{"compound": "FrInO2", "space_group": "I-42d", "system": "(110) surface, 15.7 Å film", "method": "MS-PBEl", "remark": "doubtful: it includes the strain energy of another functional's geometry", "surface energy per unit area [J/m^2]": 0.56}
{"compound": "GeSi3C", "space_group": "R-3m, No. 166", "system": "(11-20) face, t_film = 7.2 Å", "method": "r2SCAN", "surface energy per unit area [J/m^2]": 1.16}
{"compound": "PdMoTiZr", "space_group": "F-43m, No. 216", "system": "(110) face, t_film = 9.1 Å", "method": "EAM (force field)", "surface energy per unit area [J/m^2]": 1.65}
{"compound": "In3CuCo", "space_group": "P3m1, No. 156", "system": "(11-20) face, t_film = 4.4 Å", "method": "SevenNet-0 (machine-learned potential)", "surface energy per unit area [J/m^2]": 0.67}
{"compound": "PbLaSbO6", "space_group": "P312, No. 149", "system": "(11-20) face, t_film = 5.5 Å", "method": "WC", "remark": "doubtful: it includes the strain energy of another functional's geometry", "surface energy per unit area [J/m^2]": 0.96}
{"compound": "ordered In0.4Ga0.4Al0.2N", "space_group": "C2, No. 5", "system": "(100) face, t_film = 14.8 Å", "method": "r2SCAN", "surface energy per unit area [J/m^2]": 2.99}
{"compound": "ordered Mg0.4Cd0.6S0.6Se0.4", "space_group": "Imm2, No. 44", "system": "(100) face, t_film = 6.2 Å", "method": "r2SCAN+SOC", "remark": "doubtful: it includes the strain energy of another functional's geometry", "surface energy per unit area [J/m^2]": 0.53}
{"compound": "MgSnSb2", "space_group": "I-42d", "system": "(110) surface, 4.6 Å film", "method": "PBEsol", "surface energy per unit area [J/m^2]": 0.43}
{"compound": "SnLa2SrO6", "space_group": "P2_1/c, No. 14", "system": "(001) face, t_film = 9.0 Å", "method": "r2SCAN+D3(BJ)", "surface energy per unit area [J/m^2]": 1.05}
{"compound": "PdCo2Fe3", "space_group": "P4/mmm, No. 123", "system": "(110) face, t_film = 7.7 Å", "method": "PET-OMat-S (machine-learned potential)", "surface energy per unit area [J/m^2]": 2.10}
{"compound": "Ru6Ti5As", "space_group": "Immm, No. 71", "system": "(001) face, t_film = 19.3 Å", "method": "HSE06", "remark": "doubtful: it includes the strain energy of another functional's geometry", "surface energy per unit area [J/m^2]": 2.99}
{"compound": "Zn4Ag", "space_group": "I4/m, No. 87", "system": "(110) face, t_film = 8.7 Å", "method": "r2SCAN+D3(BJ)-ATM", "surface energy per unit area [J/m^2]": 1.26}